Computed values

compound & system & functional & remark & result \\
\hline
Si dangling bond back-bonded to two O atoms and one Si atom near the SiO$_2$/Si$_{0.75}$Ge$_{0.25}$(110) interface (Si$_{0.75}$Ge$_{0.25}$ strained to Si) & 1.4 Å into the amorphous SiO2 from interface 1, total charge 0, reaction: Si• + HCl → Si-Cl + H & r2SCAN+rVV10 & one path at one site in one model; not checked against measurements & E$_{IS}$ relative to neutral DB + HCl(g) 0.13 eV; transition-state energy relative to the isolated neutral dangling bond and gas-phase HCl 0.71 eV; energy change from the isolated neutral dangling bond and gaseous HCl to the final state 0.09 eV; ΔE(∞), reactants and products each at infinite separation 0.18 eV \\
threefold-coordinated Si atom bonded to two Ge and one O close to the interface between a HfO$_2$/SiO$_2$ bilayer and Si$_{0.75}$Ge$_{0.25}$(001) epitaxially strained to Si & 0.4 Å into the Si0.75Ge0.25 from interface 4, the lower (001) face of Si0.75Ge0.25 against SiO2, total charge 0, reaction: Si• + HCl → Si-Cl + H & LC-ωPBE & one path at one site in one model; the released atom ends up bonded, not free; not checked against measurements & E$_{IS}$ relative to neutral DB + HCl(g) -0.28 eV; transition-state energy relative to the isolated neutral dangling bond and gas-phase HCl 0.87 eV; ΔE(∞), reactants and products each at infinite separation 0.07 eV \\
near-interface Ge dangling bond with three O back-bonds at GeO$_2$/Ge(001) & 3.7 Å into the amorphous GeO2 from interface 2, total charge 0, reaction: Ge• + HCl → Ge-Cl + H & RPBE & one path at one site in one model; the released atom ends up bonded, not free; an end point may not be fully relaxed; the path dips below its start; not checked against measurements & E$_{IS}$ relative to neutral DB + HCl(g) 0.39 eV \\
threefold-coordinated Si atom (O_3≡Si•) near the interface of SiO$_2$ on polar 4H-SiC faces & 4.6 Å into the amorphous SiO2 from interface 1, the Si face, (0001), of 4H-SiC against SiO2, total charge 0, reaction: Si• + HCl → Si-Cl + H & r2SCAN & one path at one site in one model; not checked against measurements & E$_{IS}$ relative to neutral DB + HCl(g) -0.06 eV; transition-state energy relative to the isolated neutral dangling bond and gas-phase HCl 0.35 eV; energy change from the isolated neutral dangling bond and gaseous HCl to the final state -0.23 eV; ΔE(∞), reactants and products each at infinite separation -0.19 eV \\
threefold-coordinated Si atom with one dangling bond and three Si neighbours, near the interface between HfO$_2$ and Si(001) & 0.7 Å into the Si from interface 2, the lower (001) face of Si against HfO2, total charge 0, reaction: Si• + HCl → Si-Cl + H & r2SCAN & one path at one site in one model; the released atom ends up bonded, not free; not checked against measurements & E$_{IS}$ relative to neutral DB + HCl(g) 0.21 eV; transition-state energy relative to the isolated neutral dangling bond and gas-phase HCl 0.25 eV; ΔE(∞), reactants and products each at infinite separation 0.36 eV \\
threefold-coordinated Ga atom with one dangling bond and three N neighbours, near the interface between Al$_2$O$_3$ and Al$_{0.25}$Ga$_{0.75}$N(0001) & 0.9 Å into the Al0.25Ga0.75N from interface 1, the Ga face, (0001), of Al0.25Ga0.75N against Al2O3, total charge 0, reaction: Ga• + HCl → Ga-Cl + H & RPBE & one path at one site in one model; the released atom ends up bonded, not free; not checked against measurements & E$_{IS}$ relative to neutral DB + HCl(g) 3.07 eV; transition-state energy relative to the isolated neutral dangling bond and gas-phase HCl 3.13 eV; energy change from the isolated neutral dangling bond and gaseous HCl to the final state 2.74 eV; ΔE(∞), reactants and products each at infinite separation 2.47 eV \\